[DFT (PBE)] Ge2BiSbTe4Se (space group Cm) (remark: doubtful: the cell and its end members may not have kept one structure): energy of mixing from Ge2BiSbTe5 and Ge2BiSbSe5 in the Cm structure = -0.481 meV/atom